Simulation summary

Σ5(310) Rh bicrystal with B at the boundary by VASP (PBEsol) → γGB 0.626 J m-2, average segregation energy -1.43 eV per solute, segregation energy for the most loosely bound solute -1.43 eV, GB expansion 0.487 angstrom
La2Rh2Al (C2/c), (100) surface by RPBE → E_ads(N) from RPBE -1.13 eV
CdTe–MgTe mixed crystal with 8% MgTe and Ag impurities at a density of 10^17 cm⁻³ (growth conditions: 800 °C, anion share 0.65) by VASP (PBEsol) → log10 p (cm^-3) 17.18, acceptor level measured from the valence-band edge 0.0725 eV, common logarithm of the solubility per cubic centimeter 19.84, supersaturation Δμ -0.781 eV
PbTeO₃ (I4mm, no. 107) by rev-vdW-DF2 → net magnetization 0.00 μ_B/atom